Compound & System & Functional & Remark & Charge state stable throughout the band gap of Si0.75Ge0.25 [e] \\
\hline
Hf on Si's site near the interface of SiO2 on Si0.75Ge0.25(001) strained to Si & at a depth of 1.4 Å in amorphous SiO2 from interface 1, 4-fold coordinated by O & HSE & one site in one model; shallow levels aren't counted & 0.00 \\